Calculated properties

When Hg2AsP3 [Pc] (temperature: 300) is calculated with Boltzmann equation in r²SCAN+rVV10, the lattice thermal conductivity (κxx + κyy + κzz)/3 at 300 K (r2SCAN, BTE) is 1.23 W/(m·K), the lowest directional κL at 300 K (r2SCAN, phonon BTE) is 0.98 W/(m·K), the κL,max/κL,min at 300 K (r2SCAN, BTE) is 1.47, the average frequency-normalised phonon linewidth at 300 K (Boltzmann transport, r2SCAN) is 2.71 % and the ratio of coherence conductivity κc to total lattice thermal conductivity κL at 300 K (BTE with the r2SCAN functional) is 4.70 %.
We ran Boltzmann equation in r²SCAN+rVV10 on HgSe2 [P3121] (temperature: 300) and found that its lattice thermal conductivity (κxx + κyy + κzz)/3 at 300 K (r2SCAN, BTE) is 0.88 W/(m·K), its lowest directional κL at 300 K (r2SCAN, phonon BTE) is 0.75 W/(m·K), its κL,max/κL,min at 300 K (r2SCAN, BTE) is 1.56, its average frequency-normalised phonon linewidth at 300 K (Boltzmann transport, r2SCAN) is 2.98 % and its ratio of coherence conductivity κc to total lattice thermal conductivity κL at 300 K (BTE with the r2SCAN functional) is 8.51 %.
We ran Boltzmann equation in r²SCAN+rVV10 on ScSeBr [Pmmn] (temperature: 300) and found that its lattice thermal conductivity (κxx + κyy + κzz)/3 at 300 K (r2SCAN, BTE) is 4.94 W/(m·K), its lowest directional κL at 300 K (r2SCAN, phonon BTE) is 0.72 W/(m·K), its κ_lat anisotropy (most conductive over least conductive direction) at T = 300 K in r2SCAN with a dispersion correction is 11.5, its r2SCAN+vdW average phonon linewidth-to-frequency ratio at 300 K is 1.7 % and its ratio of coherence conductivity κc to total lattice thermal conductivity κL at 300 K (BTE with the r2SCAN functional) is 2.08 %.
When Lu2SeS2 [Immm] (temperature: 300) is calculated with Boltzmann equation in r²SCAN+rVV10, the lattice thermal conductivity (κxx + κyy + κzz)/3 at 300 K (r2SCAN, BTE) is 7.09 W/(m·K), the lowest directional κL at 300 K (r2SCAN, phonon BTE) is 4.83 W/(m·K), the κL,max/κL,min at 300 K (r2SCAN, BTE) is 1.78, the r2SCAN+vdW average phonon linewidth-to-frequency ratio at 300 K is 1.6 % and the ratio of coherence conductivity κc to total lattice thermal conductivity κL at 300 K (BTE with the r2SCAN functional) is 1.21 %.